First-principles data

We ran LDA on B1 In1 P2 [R3m] and found that its ΔE$_f$ is 0.13 eV per atom.
We ran vdW-DF-cx on Bi1 Ge1 Sb1 Te4 [I$\bar{4}$m2] and found that its ΔE$_f$ is -0.02 eV per atom.
We ran PBEsol on C3 Nb4 Ta2 [C2/m] (C2/m ordering, 39% unlike pairs) and found that its ΔE$_f$ is -0.59 eV per atom.
When Ge1 Sc2 Te4 [I$\bar{4}$m2] is calculated with LDA, the ΔE$_f$ is -0.85 eV per atom.